DFT results

We ran rev-vdW-DF2 on SiF2I(ads) → SiFI(ads) + F(ads) on Si-terminated tetragonal MoSi2(112) (remark: this method missed its lab check; only an estimate, as no saddle converged) and found that its forward activation barrier from the adsorbed reactant is 0.30 eV.
We ran r2SCAN+rVV10 on monoclinic Hf0.5Zr0.5O2 of space group P21/c doped with La (6.25% of cation sites) and Sc (6.25% of cation sites), compensated by vacancies on 3.12% of O sites (fully relaxed, single Hf14Zr14La2Sc2O62 SQS) and found that its ECN(Sc) is 5.7, its average bond length l_av of Sc is 2.113 Å, its ECN(O) is 3.3 and its average bond length l_av of O is 2.136 Å.
When CH3CH2CH2CH3 adsorbed on Si-terminated NbSi2(10-12) is calculated with RPBE//rev-vdW-DF2 (remark: the same calculation in rev-vdW-DF2 missed its lab check), the energy of adsorption (negative = exothermic) is 0.21 eV and the formation energy relative to CH4(g) and H2(g) is 2.59 eV.
We ran DFT-r2SCAN on a Li substitutional on Mg (Li_Mg) in rutile MgF2 and found that its net atomic charge of Li from Bader analysis, defect charge state -1 is 0.92 e.
We ran DFT-r2SCAN on Mg2Cu3Si in P63/mmc (remark: not checked against measurements) and found that its product of bulk resistivity and electron mean free path for current along a, with constant mean free path is 20.6 ×10⁻¹⁶ Ω m², its ρ₀λ product along c (constant mean free path approximation) is 9.29 ×10⁻¹⁶ Ω m² and its direction-averaged ρ₀λ product (constant mean free path approximation) is 14.7 ×10⁻¹⁶ Ω m².
When MeCHO adsorbed on amorphous SiO2 with 4.1 F per nm² (molecular adsorption, coverage 0.69 nm⁻²) is calculated with r2SCAN+rVV10 (remark: one small patch, and a learned potential made the glass; the surface is metastable, as it has a lower form; at best metastable, as a reacted form is lower in r2SCAN+rVV10), the minimum nonbonded O(ads)···Si(surf) distance is 3.05 Å, the largest change in C–C bond distance upon adsorption is -0.009 Å, the largest change in C–O bond distance upon adsorption is 0.009 Å and the largest change in C–H bond distance upon adsorption is 0.002 Å.
When CH2CH(ads) → CH2C(ads) + H(ads) on Si-terminated tetragonal WSi2(112) is calculated with rev-vdW-DF2 (remark: the barrier may be too low, as DFT didn't follow the whole path), the length of the breaking C-H bond in the transition state is 1.65 Å, the abs(ν_imag) at the TS, rigid slab is 822 cm⁻¹, the total net Bader charge of the adsorbed species in the TS geometry is -1.83 e and the zero-point vibrational energy correction to the forward reaction barrier is -0.16 eV.
We ran r2SCAN+rVV10//rev-vdW-DF2 on CH3CC* dissociation into CH2CC* and H* on the Si-terminated C49-TiSi2(021) surface (a < c < b) (remark: not checked against measurements) and found that its energy change of the surface reaction, each species adsorbed on its own is 0.08 eV.
When gaseous Rh(Me-amd)(C2H4)2 (name: (N,N'-dimethylacetamidinato)bis(ethylene)rhodium) is calculated with binary-encounter-Bethe (BEB) theory on Hartree-Fock orbitals with an ωB97M-V threshold (remark: not checked against measurements; Hartree-Fock's electronic state may differ from DFT's), the total electron ionization cross section at 8 eV is 0.198 Å², the total electron ionization cross section at 10 eV is 0.801 Å², the total electron ionization cross section at 12 eV is 2.10 Å², the total electron ionization cross section at 15 eV is 4.87 Å², the total electron ionization cross section at 20 eV is 11.0 Å² and the total electron ionization cross section at 30 eV is 20.4 Å².
We ran r2SCAN+rVV10 on the polar Pca2₁ phase of Hf0.5Zr0.5O2 with 6.25 cat.% Y and compensating vacancies on 1.56% of O sites (ε = +2% (biaxial), (111) film, Hf15Zr15Y2O63 SQS supercell, uniform P reversal along the tetragonal-mediated path) and found that its V/N_cation at the transition state is 34.32 Å^3 and its calculated bandgap energy (at the transition state) is 4.04 eV.
When a V_O centre in the near-interface region of the Al2O3/4H-SiC(0001) system (2.2 Å into the amorphous Al2O3 from interface 2, the C face, (000-1), of 4H-SiC against Al2O3, at a site bonded to 3 Al, Fermi level at the VBM of 4H-SiC, against O2 molecules) is calculated with DFT-r2SCAN (remark: one site in one model; not checked against measurements), the formation energy (q = 0) is 6.32 eV.
We ran DFT-HSE06 on B on Hf's site in HfZrO4 in P-1 (an ordered alloy, with the pure elements as reservoirs) (remark: a hybrid suits this metal reservoir poorly; not checked against measurements) and found that its formation energy with the Fermi level at midgap is 5.48 eV, its most stable charge state with the Fermi level at midgap is -1 e, its energy of formation for net charge +3 with the electron chemical potential at the VBM is 4.28 eV and its energy of formation for net charge -1 with the electron chemical potential at the VBM is 8.20 eV.
When the reaction C6H9* + H2O → hexyne + OH* at a full inhibitor layer of 3-hexyne (bound by hexyne → C6H9* + ½ H2; 2.8 per nm²) on clean (100) surface of TiN (10 Pa gas pressure, 1.78 nm² cell) is calculated with transition-state theory on r2SCAN+rVV10 (remark: this method missed its lab check on layers' densities and losses; the loss may only thin the layer), the log10 of the net rate per site in s⁻¹ at 150 °C, ignoring competing reactions is 4.3, the log10 of the net rate per site in s⁻¹ at 250 °C, ignoring competing reactions is 4.7, the log10 of the net rate per site in s⁻¹ at 350 °C, ignoring competing reactions is 4.6 and the log10 of the net rate per site in s⁻¹ at 450 °C, ignoring competing reactions is 4.5.
We ran HSE06 on r2SCAN geometries on a Ga atom (neighbours O at 1.82, 1.85 and 1.86 Å; nearest metal Zn at 3.05 Å; 3.14 Å from the defect) with the most spin in its sphere at an O vacancy (charge +1; the missing O was bonded to 2 In and 1 Ga; nearest metals In at 2.4 Å, In at 2.5 Å, Ga at 3.1 Å, Ga at 3.1 Å and In at 3.5 Å) in amorphous InGaZnO4 of low density (5.24 g/cm³) (remark: not checked against measurements; a learned potential made the glass; this method's Ga and In couplings were 30 to 70% too small in two measured radicals; the isotropic part lacks core polarization; this form is never the stable one in HSE06) and found that its Ga-69 isotropic HFCC is 1997 MHz, its principal value of A(⁶⁹Ga) with the smallest magnitude is 1924 MHz, its principal ⁶⁹Ga HFCC (middle in magnitude) is 1927 MHz and its ⁶⁹Ga HFC tensor principal value of greatest magnitude is 2139 MHz.
We ran r2SCAN on HSE06 geometries on Au at an interstitial site (Au_i) in c-Si (charge 0, spin 1/2, about Td symmetry, nucleus: Si with 4 Si at 2.36 Å, 4.7 Å from the atom with the most spin, mean of 4 alike) (remark: this charge is never the stable one; probably depends on the cell's size) and found that its net unpaired spin inside the atomic Voronoi polyhedron is 0.003 electrons.
When the etch step (*N)2SiF2 + Cl2(g) → (*N)SiClF2 + *NCl (Cl2 breaking the Si-N back bond; once the site has reacted with 1 HF; the site also has a dative bond to *NH2) on β-Si3N4(0001) surface with 6.0 NH2 and 6.0 NH groups per nm² (cell area 1.50 nm²) is calculated with rev-vdW-DF2//r2SCAN+rVV10 (remark: not checked against measurements), the reactant adsorption energy before reaction (negative means binding) is -0.59 eV and the energy of reaction, separated reactants to product is 0.78 eV.
We ran DD-RSH-CAM on a Hf substitutional on C (Hf_C) in zinc blende SiC (remark: spin-orbit coupling matters here, and is left out; less sure for a partly filled d or f shell; a charge may not be stable) and found that its (+1/0) level relative to the valence band maximum is 1.81 eV and its (+1/0) level's depth below the conduction band minimum is 0.64 eV.
We ran rev-vdW-DF2 on the band of the bend of OH bonded to two Al (the 4th highest in wavenumber of 4 such; 4 modes per cell) at the reacting site before the step O-H* + O-MoF5* → (O)2MoF4* + HF (earlier: MoF6 binds at O-H and loses F as HF) on surface-hydroxylated α-Al2O3(0001) with bridge-bonded OH at an areal density of 15.3 nm⁻² (simulation cell of 1.4 nm²) (remark: not checked against measurements; less sure, as it couples to atoms that were held) and found that its out-of-plane IR intensity per cell is 31 km/mol.
When the reaction Ru(tmm)(CO)3* → Ru(CO)3* + tmm* on Ru(0001) precovered with 3.8 NH per nm² (1.59 nm² cell, tmm: trimethylenemethane) is calculated with harmonic transition-state theory on RPBE//rev-vdW-DF2 (remark: an adsorbed state may be short-lived; the barrier may be too high, as the path starts above the reactants' lowest state; DFT didn't follow the whole path; may be too fast, as any rise to the separated fragments isn't counted), the log10(k_f/s⁻¹) at 200 °C is 4.4, the log10(k_f/s⁻¹) at 300 °C is 5.9 and the log10(k_f/s⁻¹) at 400 °C is 7.0.
When gaseous Hf(C13H21)(C7H7) (C13H21 has SMILES CC(C)(C)c1cc[c-](C(C)(C)C)c1, C7H7 has SMILES C1=CC=C[CH-]C=C1) (from the crystal with space group P21/c, 4 formula units per primitive cell, hypothetical packing copied from the Zr analogue) is calculated with rev-vdW-DF2, the total dipole moment μ_tot is 2.61 D and the mean distance between bonded hafnium and carbon atoms is 2.377 Å.
We ran ωB97M-V/SMD//B3LYP-D4 on acid hydrolysis of the Si–O bond in the SiO2 cluster model Si(OH)2F-OSiH3 by aqueous H3O⁺ (no further explicit waters, etchant at 1 mol/L, associative path) (remark: this method missed its lab check; with so few waters the separated reactants lie too high, so the etchant seems too reactive) and found that its largest free energy barrier at 25 °C measured from the reactants or any preceding minimum is 82.8 kJ/mol, its log10 of the pseudo-first-order Eyring rate constant per bond in s⁻¹ at 25 °C and 1 mol/L etchant is -1.7 and its decimal logarithm of the second-order Eyring rate coefficient per bond in dm³ mol⁻¹ s⁻¹ at 25 °C and infinite dilution is -1.7.
We ran rev-vdW-DF2 on the loss of one H atom from adsorbed CH3CH2OH to the Ir(111) surface, leaving CH2CH2OH* and H*, at a fluorine precoverage of 11.6 atoms per nm² (A = 1.03 nm²) (remark: this method missed its lab check on clean surfaces' barriers; any barrier to entering the layer is left out) and found that its transition-state energy relative to the gas-phase reactant is -1.66 eV.
When gaseous BCl2(NEt2) (name: dichloro(diethylamino)borane) is calculated with ωB97M-V//ωB97X-D3(BJ), the N 2p contribution to the orbital from which the electron is removed in vertical ionisation is 58 %, the Cl 3p contribution to the orbital from which the electron is removed in vertical ionisation is 14 %, the C 2p contribution to the orbital from which the electron is removed in vertical ionisation is 14 %, the H 1s contribution to the orbital from which the electron is removed in vertical ionisation is 6 %, the B 2p contribution to the orbital from which the electron is removed in vertical ionisation is 5 % and the RMS radius of the orbital vacated by vertical ionization is 1.8 Å.
When the reaction HCOOH* → HCOO* + H* on Rh(111) precovered with 6.0 Cl per nm² (1.01 nm² cell) is calculated with RPBE//rev-vdW-DF2 (remark: any barrier to entering the layer is left out), the transition-state energy relative to the gas-phase reactant is 0.77 eV.
When the reaction H2O* + O* → 2 OH* on Al/Rh-terminated RhAl(110) is calculated with harmonic transition-state theory on rev-vdW-DF2 (remark: this method missed its lab check on barriers), the log10 of the forward rate constant in s⁻¹ at 200 °C, per site at unit coverages is 9.6, the log10 of the forward rate constant in s⁻¹ at 300 °C, per site at unit coverages is 10.0, the log10 of the forward rate constant in s⁻¹ at 400 °C, per site at unit coverages is 10.2 and the log10 of the backward rate constant in site⁻¹ s⁻¹ at 300 °C and unit coverages is 8.1.
When an isolated system of one neutral iron atom and one neutral silver atom (lowest electronic state found, unrestricted calculation) is calculated with scalar-relativistic LDA (remark: unlike r2SCAN's), the N↑ − N↓ at 1.5 Å separation is 3, the N↑ − N↓ at 1.6 Å separation is 3 and the N↑ − N↓ at 1.8 Å separation is 3.
We ran r2SCAN+rVV10 on one Ni atom on defect-free freestanding single-layer 1T-HfS2 (remark: not checked against measurements) and found that its energy barrier for passing through the monolayer from the landing site is 2.61 eV.
When rock salt GaN with Zn on 8.33% of the cation sites and Ti on 8.33% of the cation sites (stress-free, one quasi-random Ga40Zn4Ti4N48 cell) is calculated with r2SCAN+rVV10 (remark: not checked against measurements), the cell parameter a is 4.225 Å.
We ran scalar-relativistic LDA on an isolated system of one neutral vanadium atom and one neutral xenon atom (collision: head-on, energy: CM frame, electronic state: lowest found) (remark: not checked against measurements) and found that its minimum interatomic separation R_min in a collision at 1 eV is 2.176 Å, its minimum interatomic separation R_min in a collision at 3 eV is 1.988 Å, its minimum interatomic separation R_min in a collision at 10 eV is 1.725 Å, its minimum interatomic separation R_min in a collision at 30 eV is 1.450 Å, its minimum interatomic separation R_min in a collision at 100 eV is 1.139 Å and its minimum interatomic separation R_min in a collision at 300 eV is 0.871 Å.
When Br⁺ elimination from RuBr2(CO)2⁺ in vacuum to yield RuBr(CO)2 is calculated with ωB97M-V//ωB97X-D3(BJ) (remark: not checked against measurements; a ground state's spin is unsure), the ΔE_diss(0 K) is 4.95 eV.
We ran PBE0-D3(BJ)//ωB97X-D3(BJ) on the gas-phase ion-pair formation e⁻ + GeCl3(OAc) → GeCl3⁻ + OAc⁺ (rearranged) + e⁻ (remark: not checked against measurements) and found that its reaction threshold energy from thermochemistry at 0 K is 7.64 eV.
When the product complex of the gas-phase silylation InCl3 + SiH4 → In(SiH3)Cl2 + HCl (singlet) is calculated with PBE0-D3(BJ)//ωB97X-D3(BJ) (remark: not checked against measurements), the relative enthalpy at 298 K (vs. separated reactants) is 16.2 kJ/mol.